First-principles data

Crystal & Case & Functional & Remark & Result \\
\hline
bare Mo(110) surface & reaction C8H18O3P* + H2 → OctPO3H2 + H* at a full inhibitor layer of octylphosphonic acid (bound by OctPO3H2 → PC8H18O3* + ½ H2; 5.9 per nm²), supercell area of 1.54 nm² & r2SCAN+rVV10 & - & H–O separation at the saddle point for the bond that forms 1.13 Å; transition-state distance of the cleaved H-H bond 1.15 Å; smallest of the 3 scissile oxygen–molybdenum bond distances at the transition state 2.26 Å; longest of the 3 scissile O–Mo bond lengths in the TS geometry 3.21 Å; lower bound on the imaginary frequency along the reaction coordinate at the transition state 481 1/cm; zero-point energy correction to the transition-state energy relative to the separated reactants 0.09 eV \\
amorphous WO3 with 4.1 OH per nm² (a model of tungsten's native oxide), carrying the product of O-H* + MoOCl4 → O-MoOCl3* + HCl & reaction MoOCl3* + H2 → MoHCl3(OH)*, 1.46 nm² cell & r2SCAN+rVV10 & one patch of a glass that a learned potential made; the precursor's own reaction is doubtful & H–O separation at the saddle point for the bond that forms 1.31 Å; Mo–H separation at the saddle point for the bond that forms 1.79 Å; transition-state distance of the cleaved H-H bond 1.00 Å; lower bound on the imaginary frequency along the reaction coordinate at the transition state 1522 1/cm \\
a-SiO2 (4.1 OH/nm²) & reaction O-H* + Ni(dmap)2 → O-Ni(dmap)* + Hdmap (Ni(dmap)2 = bis(1-dimethylamino-2-propoxo)nickel), supercell area of 1.45 nm² & r2SCAN+rVV10 & a structure isn't fully relaxed; an unconfirmed saddle; its electronic state is in doubt; one patch of a glass that a learned potential made; the slab has a lower form & H–O separation at the saddle point for the bond that forms 1.40 Å; Ni–O separation at the saddle point for the bond that forms 2.52 Å; dTS(O–H) of the bond cleaved in the reaction 1.06 Å; dTS(Ni–O) of the bond cleaved in the reaction 1.96 Å; dTS(Ni–N) of the bond cleaved in the reaction 2.10 Å; lower bound on the imaginary frequency along the reaction coordinate at the transition state 156 1/cm \\
(0001)-oriented AlN (uppermost Al sites ¾ NH2, ¼ NH3) with N-bound MoO2Br left by HBr elimination between MoO2Br2 and a surface N-H group & reaction MoO2Br* + H2 → MoHOBr(OH)*, supercell area of 1.00 nm² & r2SCAN+rVV10 & the polar slab has an unscreened field; the precursor's own reaction is doubtful; the reference surface relaxed to a lower form & H–O separation at the saddle point for the bond that forms 1.22 Å; Mo–H separation at the saddle point for the bond that forms 1.97 Å; transition-state distance of the cleaved H-H bond 1.07 Å; lower bound on the imaginary frequency along the reaction coordinate at the transition state 1409 1/cm \\
bare Cu(111) surface & reaction C8H18O3P* + H2O → OctPO3H2 + OH* at a full inhibitor layer of octylphosphonic acid (bound by OctPO3H2 → PC8H18O3* + ½ H2; 5.4 per nm²), supercell area of 1.48 nm² & r2SCAN+rVV10 & an unconfirmed saddle; other bonds change too & H–O separation at the saddle point for the bond that forms 1.21 Å; dTS(O–H) of the bond cleaved in the reaction 1.15 Å; smallest of the 3 scissile oxygen–copper bond distances at the transition state 1.97 Å; longest of the 3 scissile O–Cu bond lengths in the TS geometry 2.88 Å; lower bound on the imaginary frequency along the reaction coordinate at the transition state 43 1/cm \\
amorphous Ta2O5 with 4.7 OH per nm² & reaction C2H5O* + H2 → EtOH + H* at a full inhibitor layer of ethanol (bound by EtOH + OH* → C2H5O* + H2O; 4.7 per nm²), 1.27 nm² cell & r2SCAN+rVV10 & an unconfirmed saddle; one patch of a glass that a learned potential made; the slab has a lower form & H–O separation at the saddle point for the bond that forms 1.14 Å; H–Ta separation at the saddle point for the bond that forms 1.94 Å; transition-state distance of the cleaved H-H bond 1.06 Å; O-Ta interatomic distance at the TS geometry (shorter of two bonds broken in the reaction) 2.15 Å; oxygen–tantalum distance in the transition state for the longer of the two such bonds broken in the reaction 3.39 Å; lower bound on the imaginary frequency along the reaction coordinate at the transition state 93 1/cm \\
model of the native oxide film on cobalt, wurtzite CoO(0001) with bridging OH at a surface density of 5.7 nm⁻² & reaction C3H9OSi* + H* → C3H10OSi at a full inhibitor layer of (dimethylamino)trimethylsilane (bound by SiMe3(NMe2) + H* → SiC3H9* + C2H7N; 2.8 per nm²), supercell area of 1.40 nm² & r2SCAN+rVV10 & the saddle may be that of another motion & H–O separation at the saddle point for the bond that forms 0.97 Å; dTS(O–H) of the bond cleaved in the reaction 3.23 Å; smallest of the 3 scissile oxygen–cobalt bond distances at the transition state 2.13 Å; longest of the 3 scissile O–Co bond lengths in the TS geometry 4.10 Å; lower bound on the imaginary frequency along the reaction coordinate at the transition state 171 1/cm; ZPE correction to the barrier -0.02 eV \\
hydroxylated m-ZrO2(-111), bridging OH coverage 4.5 nm⁻² & reaction C2H5O* + H2O → EtOH + OH* at a full inhibitor layer of ethanol (bound by EtOH + OH* → C2H5O* + H2O; 4.5 per nm²), supercell area of 1.33 nm² & r2SCAN+rVV10 & - & H–O separation at the saddle point for the bond that forms 1.15 Å; O–Zr separation at the saddle point for the bond that forms 2.11 Å; dTS(O–H) of the bond cleaved in the reaction 1.27 Å; O-Zr interatomic distance at the TS geometry (shorter of two bonds broken in the reaction) 2.25 Å; oxygen–zirconium distance in the transition state for the longer of the two such bonds broken in the reaction 2.85 Å; lower bound on the imaginary frequency along the reaction coordinate at the transition state 369 1/cm \\
a-Al2O3 (7.2 OH/nm²) & reaction C8H11O3Si* + H2 → C8H12O3Si + H* at a full inhibitor layer of trimethoxy(phenyl)silane (bound by SiPh(OMe)3 + H* → SiC8H11O2* + CH4O; 1.8 per nm²), supercell area of 1.11 nm² & r2SCAN+rVV10 & crowded by its periodic images; one patch of a glass that a learned potential made; the slab has a lower form & H–O separation at the saddle point for the bond that forms 1.14 Å; H–Al separation at the saddle point for the bond that forms 1.76 Å; transition-state distance of the cleaved H-H bond 1.14 Å; lower bound on the imaginary frequency along the reaction coordinate at the transition state 968 1/cm \\
Cu native-oxide surrogate, Cu2O(100) with 5.6 bridging OH per square nanometer & reaction Ru(cymene)(chd) → C16H21Ru* + H* (by C-H scission, and then H2O leaves to the gas, taking the surface's OH with it; Ru(cymene)(chd) = (1,3-cyclohexadiene)(p-cymene)ruthenium), supercell area of 1.43 nm² & r2SCAN+rVV10 & - & H–O separation at the saddle point for the bond that forms 1.26 Å; C–Cu separation at the saddle point for the bond that forms 1.94 Å; dTS(C–H) of the bond cleaved in the reaction 1.42 Å; lower bound on the imaginary frequency along the reaction coordinate at the transition state 1107 1/cm; zero-point energy correction to the transition-state energy relative to the separated reactants -0.17 eV \\
bare W(110) surface & reaction C8H18O3P* + H2O → OctPO3H2 + OH* at a full inhibitor layer of octylphosphonic acid (bound by OctPO3H2 → PC8H18O3* + ½ H2; 5.4 per nm²), supercell area of 1.48 nm² & r2SCAN+rVV10 & - & H–O separation at the saddle point for the bond that forms 1.35 Å; dTS(O–H) of the bond cleaved in the reaction 1.06 Å; lower bound on the imaginary frequency along the reaction coordinate at the transition state 96 1/cm \\
a-InGaZnO4 (6.9 OH/nm²) & reaction O-H* + RuO4 → O-RuO3(OH)*, supercell area of 1.16 nm² & r2SCAN+rVV10 & one patch of a glass that a learned potential made; the slab has a lower form & H–O separation at the saddle point for the bond that forms 1.19 Å; Ru–O separation at the saddle point for the bond that forms 2.08 Å; dTS(O–H) of the bond cleaved in the reaction 1.24 Å; lower bound on the imaginary frequency along the reaction coordinate at the transition state 1316 1/cm \\